1. third intermediate in the aqueous cleavage of the Si-Sb bond of SiF3-SbH2 (a cluster model of antimony-doped silicon) by OH⁻, 3 further explicit waters, etchant at 1 mol/L, associative path; at this point: with the bond broken and a new group on the center: B3LYP-D4/C-PCM Si–Sb distance to the leaving group 4.323 Å, d(Si–O) of the new bond 1.558 Å, bond angle between the newly attached and departing groups 82 degrees
2. second intermediate in the aqueous cleavage of the Si-Sb bond of SiF3-SbH2 (a cluster model of antimony-doped silicon) by OH⁻, 3 further explicit waters, etchant at 1 mol/L, associative path; at this point: with the bond broken and a new group on the center: B3LYP-D4/C-PCM Si–Sb distance to the leaving group 4.355 Å, d(Si–O) of the new bond 1.576 Å, bond angle between the newly attached and departing groups 84 degrees